First-principles data

We ran r²SCAN on CuScTi<sub>9</sub>O<sub>20</sub> (space group #12) and found that its net spin moment is 0.0 μB per atom. We ran r2SCAN+rVV10 on GaAl3Sb3As (space group Pmn21) and found that its bulk modulus K is 61 GPa. When BaCdSiSe<sub>4</sub> (space group #23) is calculated with r2SCAN+rVV10, the mean atomic volume is 29 Å^3/atom. When ScSeCl (space group Pmmn) is calculated with r2SCAN+D4, the bulk modulus K is 29 GPa. We ran r²SCAN on ordered KIn<sub>0.5</sub>Ga<sub>0.5</sub>Se<sub>0.5</sub>S<sub>1.5</sub> (space group #15) and found that its shear modulus of elasticity is 14 GPa and its tensile modulus is 37 GPa. When ordered Mg<sub>0.5</sub>Cd<sub>0.5</sub>S (space group #122) is calculated with HSE06, the net spin moment is 0.0 μB per atom. We ran r2SCANh on Y<sub>4</sub>Bi<sub>4</sub>AuRhSn<sub>6</sub>O<sub>28</sub> (space group #1) and found that its theoretical band-gap energy (incl. SOC) is 1.63 eV, its density ρ is 7.70 g/cc and its ΔE vs. competing phases is 29 meV/atom. We ran r²SCAN on Zr11Rh4B25 (space group P-3m1) and found that its shear modulus of elasticity is 188 GPa and its tensile modulus is 447 GPa. We ran r²SCAN on PbZn2O4 (space group Cmmm) and found that its mean atomic volume is 13 Å^3/atom. We ran r²SCAN on Ta<sub>2</sub>FeNiGe<sub>2</sub> (space group #31) and found that its bulk modulus K is 200 GPa. When NbO<sub>2</sub>Cl (niobium dioxychloride) (space group #85) is calculated with r²SCAN, the enthalpy of formation is -2.5 eV per atom. We ran HSE06 on CdZrO<sub>3</sub> (cadmium zirconate) (space group #148) and found that its net spin moment is 0.0 μB per atom. When ordered Ge<sub>0.1</sub>Si<sub>0.9</sub> (space group #55) (no spin) is calculated with HSE06, the theoretical band gap is 1.4 eV. We ran r²SCAN on LaSn (space group #62) and found that its bulk modulus K is 60 GPa. When Ca<sub>3</sub>Y<sub>2</sub>GeS<sub>4</sub> (space group #12) is calculated with r²SCAN, the shear modulus of elasticity is 48 GPa and the tensile modulus is 116 GPa. We ran r2SCAN+rVV10 on TlYThTe<sub>4</sub> (space group #10) and found that its net spin moment is 0.0 μB per atom. We ran r²SCAN on Pt<sub>2</sub>Ti<sub>9</sub>N<sub>8</sub> (space group #166) and found that its density ρ is 7.78 g/cc, its ΔE vs. competing phases is 43 meV/atom, its atomisation energy per atom is 6.58 eV per atom and its DOS(E<sub>F</sub>) is 0.50 per eV per atom. We ran r²SCAN on ScTiTa<sub>2</sub>C<sub>3</sub>N (space group #129) and found that its density ρ is 9.57 g/cc, its ΔE vs. competing phases is 45 meV/atom, its atomisation energy per atom is 7.67 eV per atom and its DOS(E<sub>F</sub>) is 0.22 per eV per atom. We ran HSE06 on KNb<sub>3</sub>Mo<sub>2</sub>O<sub>14</sub> (space group #166) and found that its theoretical band gap is 3.6 eV. When NaInS<sub>2</sub> (space group #166) is calculated with r2SCAN+rVV10, the density ρ is 4.06 g/cc, the ΔE vs. competing phases is -81 meV/atom and the atomisation energy per atom is 3.60 eV per atom. When the (100) surface of TiRu4Al5 (space group Cmmm) (sites: 1) is calculated with RPA, on RPBE's structures, the ΔE_H* (RPA) is -0.05 eV, the RPA adsorption energy of CO is -0.31 eV and the RPA adsorption energy of H relative to that of CO is 0.26 eV. We ran r2SCAN+rVV10 on MoTeF<sub>10</sub> (space group #4) and found that its density ρ is 3.94 g/cc, its ΔE vs. competing phases is 17 meV/atom and its atomisation energy per atom is 3.96 eV per atom. When Zn4GaAlAs2Se4 (space group C2) is calculated with r²SCAN, the net spin moment is 0.0 μB per atom. We ran r²SCAN on Cr<sub>12</sub>FeSi<sub>26</sub> (space group #87) and found that its bulk modulus K is 209 GPa.